First-principles data

## BCl adsorbed on the Mo(321) surface
RPBE//rev-vdW-DF2 results
remark: the same calculation in rev-vdW-DF2 missed its lab check; some starts fell apart, so it may be short-lived
formation energy (against BH3(g), HCl(g) and H2(g)): -2.37 eV

## N vacancy in the interfacial region of pseudomorphic Al0.25Ga0.75N on GaN(0001), 1.6 Å into the Al0.25Ga0.75N from interface 2, the N face, (000-1), of GaN against Al0.25Ga0.75N, at a site bonded to 1 Al + 3 Ga, Fermi level at the VBM of GaN, against N2 molecules
HISS results
remark: one site in one model; not checked against measurements
formation energy (charge +3): -0.22 eV
formation energy (charge +2): 0.68 eV
formation energy (charge +1): 1.51 eV
formation energy (charge 0): 5.12 eV
formation energy (charge -1): 8.90 eV

## CCHCHCO adsorbed on the Ni(111) surface
rev-vdW-DF2 results
remark: this method missed its lab check
formation energy (against CH4(g), H2O(g) and H2(g)): 5.01 eV

## CH3C(O)2CHC(CH)O adsorbed on the Ru(10-11) surface
r2SCAN+rVV10//rev-vdW-DF2 results
remark: the same calculation in rev-vdW-DF2 missed its lab check
formation energy (against CH4(g), H2O(g) and H2(g)): 4.59 eV

## CH3C(CH)CH3 adsorbed on the Rh(111) surface
r2SCAN+rVV10//rev-vdW-DF2 results
remark: the same calculation in rev-vdW-DF2 missed its lab check; the slab's lower magnetic state isn't used
formation energy (against CH4(g) and H2(g)): 2.51 eV

## CCHCHCHC on a C54 TiSi2(131) surface terminated by both Si and Ti atoms (indexed with a < b < c)
rev-vdW-DF2 results
remark: this method missed its lab check
formation energy (against CH4(g) and H2(g)): 4.95 eV

## interstitial F in a-InGaZnO4 at a reduced density of 4.75 g/cm³, site where it relaxes to a fluoride ion in charge state -1, F coordinated to two In atoms at 2.16 and 2.24 Å, EF at the CBM, relative to ½F2
DFT-HSE06 results
remark: a learned potential made the glass; not checked against measurements; one site in one model
formation energy (charge -1): -3.35 eV

## COOH* on tetragonal MoSi2(110) (Mo/Si termination)
RPBE//rev-vdW-DF2 results
remark: the same calculation in rev-vdW-DF2 missed its lab check
formation energy (against H2O(g), CH4(g) and H2(g)): 1.93 eV